First-principles data

formula & system & functional & remark & reactive adsorption energy from the gas (negative if exothermic) [eV] \\
\hline
atomic O adsorbed on chlorinated α-Al2O3(0001), with 5.1 terminal Cl and 5.1 bridging OH per nm² & coverage 0.73 per nm², reacted: OCl (with Cl from the surface, on Al) & r2SCAN+rVV10 & not checked against measurements; other products may be lower & -2.52 \\
HBr on fluorinated m-HfO$_2$(001) (7.6 bridging F/nm²) & coverage 0.95 per nm², reacted: split into Br (on Hf) and H (on O), 1 Br-H bond opened & ωB97M-V//r2SCAN+rVV10 & not checked against measurements; one of several forms of this termination; the surface is metastable, as it has a lower form; other products may be lower & -1.49 \\
GaCl$_3$ adsorption complex on OH-covered amorphous InGaZnO$_4$, with 6.9 OH groups/nm² & coverage 0.86 per nm², reacted: split into GaCl2 (on O) and Cl (on Zn), 1 Ga-Cl bond opened & r2SCAN+rVV10 & not checked against measurements; one small patch, and a learned potential made the glass; counts from the monomer, though the vapour can be largely dimers; the surface is metastable, as it has a lower form; other products may be lower & -2.64 \\
AlMe2Cl adsorbed on bare β-Si3N4(10-10) & coverage 0.76 per nm², reacted: split into AlCH3 (on N), CH3 (on Si) and Cl (on Si), 1 Al-C and 1 Al-Cl bonds opened & RPBE-D3//r2SCAN+rVV10 & not checked against measurements; counts from the monomer, though the vapour can be largely dimers & -6.86 \\
HBr adsorbate on the (110) face of chlorinated rutile TiO$_2$, 2.6 terminal Cl/nm² and 2.6 bridging Cl/nm² & coverage 0.87 per nm², reacted: split into Br (on Ti) and H (on O), 1 Br-H bond opened & r2SCAN+rVV10 & not checked against measurements; depends on the slab's thickness; other products may be lower & -1.16 \\
atomic Cl adsorbed on amorphous SiO2 with 2.1 OSiMe3 and 2.1 OH per nm² & coverage 0.69 per nm², reacted: on 1 Si, CH3 came loose from the slab, and in the surface 1 Si-C bond opened & HSE06-D3//r2SCAN+rVV10 & not checked against measurements; one small patch, and a learned potential made the glass; the surface is metastable, as it has a lower form; other products may be lower & -1.20 \\
SiMe3Cl adsorbed on fluorinated wurtzite ZnO(10-10), with 11.9 F per nm² & coverage 0.75 per nm², reacted: split into SiC3H9 (on F) and Cl (on Zn), 1 Si-Cl bond opened & r2SCAN+rVV10 & not checked against measurements; the surface is metastable, as it has a lower form; other products may be lower & -1.53 \\
SiH2 adsorbed on Si(100)-(2×1), with one OH and one H on each dimer, and every OH on the same side of the row & coverage 0.85 per nm², reacted: SiOH3 (with OH from the surface, on Si) & HSE06-D3//r2SCAN+rVV10 & not checked against measurements; other products may be lower & -3.30 \\
GeH4 adsorbed on bare W(110) & coverage 0.88 per nm², reacted: split into GeH (on W) and 3 × H (on W), 3 Ge-H bonds opened & r2SCAN+rVV10 & this method missed its lab check & -4.85 \\
HCHO adsorbed on Ru(0001), with a full layer of H in fcc hollows & coverage 0.99 per nm², reacted: CH3O (with H from the surface, on Ru) & r2SCAN+rVV10 & not checked against measurements; other products may be lower & -1.29 \\
Cl$_2$ adsorbate on a bare m-ZrO$_2$($\bar{1}$11) slab & coverage 0.75 per nm², reacted: split into Cl (on O) and Cl (on Zr), 1 Cl-Cl bond opened & HSE06-D3//r2SCAN+rVV10 & not checked against measurements; other products may be lower & -1.53 \\
TiCl$_4$ on the unhydroxylated, clean rutile SnO$_2$(110) slab & coverage 0.78 per nm², reacted: split into TiCl3 (on O and Sn) and Cl (on Sn), 1 Ti-Cl bond opened & HSE06-D3//r2SCAN+rVV10 & not checked against measurements; depends on the slab's thickness; other products may be lower & -3.98 \\